First-principles data

DFT-PBEsol gives Ba<sub>2</sub>ClNaO<sub>6</sub> in Fm-3m a Hill-averaged shear modulus G<sub>H</sub> of 53.88 GPa, a polycrystalline Young's modulus (Hill) of 136.0 GPa, a single-crystal elastic constant C11 of 161.9 GPa, a single-crystal elastic constant C12 of 62.20 GPa and a single-crystal elastic constant C44 of 56.76 GPa.
MACE-MPA-0 (machine-learned potential) predicts that InMnPd<sub>6</sub> in Cmcm has a Hill-averaged shear modulus G<sub>H</sub> of 47.68 GPa, a polycrystalline Young's modulus (Hill) of 128.1 GPa, a maximum zone-centre vibrational frequency of the computational cell of 200.5 cm^-1, an energy relative to the ordered I4mm structure of 3.955 meV atom⁻¹, a Poisson's ratio (Voigt–Reuss–Hill average) of 0.343 and a speed of sound (longitudinal, polycrystalline) of 4.365 km s⁻¹.
PET-OMAD-S (machine-learned potential) predicts that Ca<sub>3</sub>Cd<sub>2</sub>Cu<sub>2</sub>P<sub>4</sub> in P-3m1 has a Hill-averaged shear modulus G<sub>H</sub> of 44.03 GPa, a polycrystalline Young's modulus (Hill) of 108.9 GPa, a single-crystal elastic constant C11 of 153.5 GPa, a single-crystal elastic constant C12 of 48.23 GPa, a single-crystal elastic constant C13 of 37.39 GPa and a single-crystal elastic constant C33 of 91.15 GPa.
SevenNet-0 (machine-learned potential) gives Fe<sub>2</sub>Ga<sub>3</sub>Pt in P4/mmm a Hill-averaged shear modulus G<sub>H</sub> of 33.87 GPa, a polycrystalline Young's modulus (Hill) of 92.37 GPa, a single-crystal elastic constant C11 of 123.6 GPa, a single-crystal elastic constant C12 of 95.77 GPa, a single-crystal elastic constant C13 of 103.3 GPa and a single-crystal elastic constant C33 of 193.4 GPa.
PET-OMat-S (machine-learned potential) predicts that AlAs<sub>2</sub>In<sub>2</sub>Sb in Imm2 has a Hill-averaged shear modulus G<sub>H</sub> of 25.82 GPa, a polycrystalline Young's modulus (Hill) of 65.79 GPa, a Poisson's ratio (Voigt–Reuss–Hill average) of 0.274, a Vickers hardness H<sub>V</sub> from an empirical formula of 3.899 GPa, a speed of sound (longitudinal, polycrystalline) of 4.104 km s⁻¹ and an aggregate shear-wave velocity V<sub>S</sub> of 2.290 km s⁻¹.
PET-MAD-S 1.6 (machine-learned potential) predicts that MoGaO2 in R-3m has a Hill-averaged shear modulus G<sub>H</sub> of 112.5 GPa, a polycrystalline Young's modulus (Hill) of 273.6 GPa, a single-crystal elastic constant C11 of 291.7 GPa, a single-crystal elastic constant C12 of 141.4 GPa, a single-crystal elastic constant C13 of 30.72 GPa and a single-crystal elastic constant C33 of 462.1 GPa.
When NW (phase not stated) is measured, the Young's modulus is 390 GPa (single crystal). PET-OMAD-S (machine-learned potential) predicts that hexagonal NW in P-6m2 has a Hill-averaged shear modulus G<sub>H</sub> of 116.8 GPa, a polycrystalline Young's modulus (Hill) of 316.4 GPa, an energy difference ΔE with respect to the Pnma phase of 97.06 meV atom⁻¹, a Poisson's ratio (Voigt–Reuss–Hill average) of 0.354, a speed of sound (longitudinal, polycrystalline) of 5.636 km s⁻¹ and an aggregate shear-wave velocity V<sub>S</sub> of 2.681 km s⁻¹.
PET-OMat-S (machine-learned potential) predicts that P<sub>4</sub>Rb<sub>4</sub>TiZr in I222 has a Hill-averaged shear modulus G<sub>H</sub> of 8.97 GPa, a polycrystalline Young's modulus (Hill) of 23.50 GPa, a Poisson's ratio (Voigt–Reuss–Hill average) of 0.311, a speed of sound (longitudinal, polycrystalline) of 3.334 km s⁻¹, an aggregate shear-wave velocity V<sub>S</sub> of 1.747 km s⁻¹ and an elastic-constant Debye temperature T<sub>D</sub> of 179.2 K.
DFT-r2SCAN gives K<sub>2</sub>MgP<sub>2</sub>Rb<sub>2</sub> in R-3m (on the lattice of Rb2K2CdP2) a Hill-averaged shear modulus G<sub>H</sub> of 7.40 GPa, a polycrystalline Young's modulus (Hill) of 19.32 GPa, a single-crystal elastic constant C11 of 29.08 GPa, a single-crystal elastic constant C12 of 12.83 GPa and a single-crystal elastic constant C13 of 6.81 GPa.
SevenNet-l3i5 (machine-learned potential) predicts that Co<sub>7</sub>Fe in P-6m2 has a Hill-averaged shear modulus G<sub>H</sub> of 72.10 GPa, a polycrystalline Young's modulus (Hill) of 178.0 GPa, a single-crystal elastic constant C11 of 194.4 GPa, a single-crystal elastic constant C12 of 78.64 GPa, a single-crystal elastic constant C13 of 41.06 GPa and a single-crystal elastic constant C33 of 302.3 GPa.
PET-MAD-S 1.6 (machine-learned potential) gives InYAl in P-62m a Hill-averaged shear modulus G<sub>H</sub> of 31.19 GPa, a polycrystalline Young's modulus (Hill) of 79.18 GPa, a single-crystal elastic constant C11 of 97.16 GPa, a single-crystal elastic constant C12 of 31.01 GPa, a single-crystal elastic constant C13 of 45.83 GPa and a single-crystal elastic constant C33 of 75.23 GPa.
PET-MAD-S 1.6 (machine-learned potential) predicts that V2ZrTaW4Si4 in Amm2 has a Hill-averaged shear modulus G<sub>H</sub> of 116.9 GPa, a polycrystalline Young's modulus (Hill) of 295.6 GPa, a Poisson's ratio (Voigt–Reuss–Hill average) of 0.264, a speed of sound (longitudinal, polycrystalline) of 5.636 km s⁻¹, an aggregate shear-wave velocity V<sub>S</sub> of 3.190 km s⁻¹ and an elastic-constant Debye temperature T<sub>D</sub> of 431.0 K.
PET-OMat-S (machine-learned potential) predicts that Cu$_{2}$InBSe$_{4}$ in Aem2 has a Hill-averaged shear modulus G<sub>H</sub> of 26.24 GPa, a polycrystalline Young's modulus (Hill) of 69.26 GPa, a maximum zone-centre vibrational frequency of the computational cell of 551.2 cm^-1, an energy relative to the ordered I-4 structure of 27.39 meV atom⁻¹, a Poisson's ratio (Voigt–Reuss–Hill average) of 0.320 and a speed of sound (longitudinal, polycrystalline) of 4.215 km s⁻¹.
MACE-MPA-0 (machine-learned potential) gives Nb3Al in P4/mmm a Hill-averaged shear modulus G<sub>H</sub> of 58.66 GPa, a polycrystalline Young's modulus (Hill) of 156.8 GPa, a single-crystal elastic constant C11 of 227.6 GPa, a single-crystal elastic constant C12 of 137.3 GPa, a single-crystal elastic constant C13 of 113.9 GPa and a single-crystal elastic constant C33 of 253.3 GPa.
PET-OMat-S (machine-learned potential) gives Cr<sub>3</sub>Mo<sub>2</sub>W<sub>6</sub> in C2/m a Hill-averaged shear modulus G<sub>H</sub> of 121.9 GPa, a polycrystalline Young's modulus (Hill) of 316.3 GPa, a Poisson's ratio (Voigt–Reuss–Hill average) of 0.298, a speed of sound (longitudinal, polycrystalline) of 5.383 km s⁻¹, an aggregate shear-wave velocity V<sub>S</sub> of 2.888 km s⁻¹ and an elastic-constant Debye temperature T<sub>D</sub> of 389.4 K.
rVV10 predicts that Kr in R-3m has a Hill-averaged shear modulus G<sub>H</sub> of 2.71 GPa, a polycrystalline Young's modulus (Hill) of 6.97 GPa, a structural energy difference ΔE relative to the fcc phase of -0.01 meV atom⁻¹ and a Poisson's ratio (Voigt–Reuss–Hill average) of 0.286.
PET-OMat-S (machine-learned potential) predicts that CoGa<sub>2</sub>Ti in Cmcm (on the lattice of ZrCoGa2) has a Hill-averaged shear modulus G<sub>H</sub> of 36.25 GPa, a polycrystalline Young's modulus (Hill) of 95.49 GPa, a Poisson's ratio (Voigt–Reuss–Hill average) of 0.317, a speed of sound (longitudinal, polycrystalline) of 4.537 km s⁻¹, an aggregate shear-wave velocity V<sub>S</sub> of 2.349 km s⁻¹ and an elastic-constant Debye temperature T<sub>D</sub> of 313.6 K.
PET-OMat-S (machine-learned potential) gives C<sub>5</sub>HfTi<sub>4</sub> in R-3m a Hill-averaged shear modulus G<sub>H</sub> of 161.6 GPa, a polycrystalline Young's modulus (Hill) of 396.1 GPa, a single-crystal elastic constant C11 of 454.6 GPa, a single-crystal elastic constant C12 of 135.9 GPa, a single-crystal elastic constant C13 of 135.9 GPa and a single-crystal elastic constant C33 of 440.4 GPa.
PET-OMAD-S (machine-learned potential) predicts that Cu<sub>3</sub>PSe<sub>4</sub> in I-42m has a Hill-averaged shear modulus G<sub>H</sub> of 27.49 GPa, a polycrystalline Young's modulus (Hill) of 73.37 GPa, a single-crystal elastic constant C11 of 97.85 GPa, a single-crystal elastic constant C12 of 62.38 GPa, a single-crystal elastic constant C13 of 62.93 GPa and a single-crystal elastic constant C33 of 93.73 GPa.
MACE-MPA-0 (machine-learned potential) gives NbPtIn in P-62m a Hill-averaged shear modulus G<sub>H</sub> of 42.32 GPa, a polycrystalline Young's modulus (Hill) of 116.1 GPa, a single-crystal elastic constant C11 of 269.8 GPa, a single-crystal elastic constant C12 of 157.2 GPa, a single-crystal elastic constant C13 of 142.8 GPa and a single-crystal elastic constant C33 of 131.3 GPa.
PET-OMAD-S (machine-learned potential) gives Ba<sub>3</sub>Pd<sub>8</sub>Pt in R-3m (on the lattice of Ca3PtPd8) a Hill-averaged shear modulus G<sub>H</sub> of 52.14 GPa, a polycrystalline Young's modulus (Hill) of 141.4 GPa, a single-crystal elastic constant C11 of 232.3 GPa, a single-crystal elastic constant C12 of 137.2 GPa, a single-crystal elastic constant C13 of 118.7 GPa and a single-crystal elastic constant C33 of 260.3 GPa.
PET-OMat-S (machine-learned potential) gives Bi<sub>2</sub>GaIn in Pmm2 (remark: doubtful: it relaxed to a cell whose proportions differ from the given one's by over 8%) a Hill-averaged shear modulus G<sub>H</sub> of 10.35 GPa, a polycrystalline Young's modulus (Hill) of 28.81 GPa, a Poisson's ratio (Voigt–Reuss–Hill average) of 0.391, a speed of sound (longitudinal, polycrystalline) of 2.578 km s⁻¹, an aggregate shear-wave velocity V<sub>S</sub> of 1.091 km s⁻¹ and an elastic-constant Debye temperature T<sub>D</sub> of 119.9 K.
SevenNet-l3i5 (machine-learned potential) predicts that HfZrTi2V2Ru2 in P-4m2 (on the lattice of HfZrTi2Mn2Ru2) has a Hill-averaged shear modulus G<sub>H</sub> of 16.47 GPa, a polycrystalline Young's modulus (Hill) of 48.04 GPa, a single-crystal elastic constant C11 of 215.0 GPa, a single-crystal elastic constant C12 of 191.8 GPa, a single-crystal elastic constant C13 of 172.7 GPa and a single-crystal elastic constant C33 of 233.4 GPa.
r2SCAN+D3(BJ) predicts that cubic NO<sub>2</sub> has a Hill-averaged shear modulus G<sub>H</sub> of 9.64 GPa, a polycrystalline Young's modulus (Hill) of 23.48 GPa, a single-crystal elastic constant C11 of 32.01 GPa, a single-crystal elastic constant C12 of 4.86 GPa and a single-crystal elastic constant C44 of 7.64 GPa.
DFT-PBEsol gives NaO<sub>9</sub>Rb<sub>2</sub>Ta<sub>3</sub> in P-3m1 (on the lattice of K2NaTa3O9) a Hill-averaged shear modulus G<sub>H</sub> of 130.9 GPa, a polycrystalline Young's modulus (Hill) of 327.8 GPa, a single-crystal elastic constant C11 of 389.5 GPa, a single-crystal elastic constant C12 of 122.0 GPa and a single-crystal elastic constant C13 of 152.4 GPa.
PET-MAD-S 1.6 (machine-learned potential) predicts that CaLaLiSSe<sub>2</sub> in Cmcm has a Hill-averaged shear modulus G<sub>H</sub> of 19.80 GPa, a polycrystalline Young's modulus (Hill) of 52.02 GPa, a Poisson's ratio (Voigt–Reuss–Hill average) of 0.314, a speed of sound (longitudinal, polycrystalline) of 4.167 km s⁻¹, an aggregate shear-wave velocity V<sub>S</sub> of 2.170 km s⁻¹ and an elastic-constant Debye temperature T<sub>D</sub> of 248.1 K.
MACE-MPA-0 (machine-learned potential) predicts that AgAu<sub>3</sub>Bi<sub>4</sub>O<sub>8</sub> in Imm2 has a Hill-averaged shear modulus G<sub>H</sub> of 16.25 GPa, a polycrystalline Young's modulus (Hill) of 43.94 GPa, a Poisson's ratio (Voigt–Reuss–Hill average) of 0.352, a speed of sound (longitudinal, polycrystalline) of 2.767 km s⁻¹, an aggregate shear-wave velocity V<sub>S</sub> of 1.322 km s⁻¹ and an elastic-constant Debye temperature T<sub>D</sub> of 167.2 K.
PET-OMat-S (machine-learned potential) gives Ca<sub>2</sub>Ge<sub>3</sub>LaPdPt<sub>2</sub> in Amm2 a Hill-averaged shear modulus G<sub>H</sub> of 34.06 GPa, a polycrystalline Young's modulus (Hill) of 90.12 GPa, a Poisson's ratio (Voigt–Reuss–Hill average) of 0.323, a speed of sound (longitudinal, polycrystalline) of 3.956 km s⁻¹, an aggregate shear-wave velocity V<sub>S</sub> of 2.023 km s⁻¹ and an elastic-constant Debye temperature T<sub>D</sub> of 245.8 K.
DFT (LDA) predicts that Al<sub>4</sub>As<sub>3</sub>InP<sub>2</sub> in I-4m2 has a Hill-averaged shear modulus G<sub>H</sub> of 41.11 GPa, a polycrystalline Young's modulus (Hill) of 104.6 GPa, a single-crystal elastic constant C11 of 140.6 GPa, a single-crystal elastic constant C12 of 32.40 GPa and a single-crystal elastic constant C13 of 57.93 GPa.
EAM (force field) predicts that Cu8Ti3 in C2/m has a Hill-averaged shear modulus G<sub>H</sub> of 31.21 GPa, a polycrystalline Young's modulus (Hill) of 83.63 GPa, a Poisson's ratio (Voigt–Reuss–Hill average) of 0.340, a speed of sound (longitudinal, polycrystalline) of 4.220 km s⁻¹, an aggregate shear-wave velocity V<sub>S</sub> of 2.079 km s⁻¹ and an elastic-constant Debye temperature T<sub>D</sub> of 290.9 K.
PET-OMAD-S (machine-learned potential) predicts that InN<sub>4</sub>TiZr<sub>4</sub> in Cm has a Hill-averaged shear modulus G<sub>H</sub> of 71.05 GPa, a polycrystalline Young's modulus (Hill) of 187.4 GPa, a Poisson's ratio (Voigt–Reuss–Hill average) of 0.319, a speed of sound (longitudinal, polycrystalline) of 6.203 km s⁻¹, an aggregate shear-wave velocity V<sub>S</sub> of 3.197 km s⁻¹ and an elastic-constant Debye temperature T<sub>D</sub> of 442.8 K.
EAM (force field) gives FeNi<sub>4</sub>Pt in Cmmm a Hill-averaged shear modulus G<sub>H</sub> of 65.25 GPa, a polycrystalline Young's modulus (Hill) of 175.5 GPa, a Poisson's ratio (Voigt–Reuss–Hill average) of 0.345, a speed of sound (longitudinal, polycrystalline) of 4.816 km s⁻¹, an aggregate shear-wave velocity V<sub>S</sub> of 2.342 km s⁻¹ and an elastic-constant Debye temperature T<sub>D</sub> of 349.1 K.